{"compound": "Ag₃AsSe₄", "space_group": "P-43m, no. 215", "method": "r2SCAN", "atomic volume [Å^3/atom]": 26.2}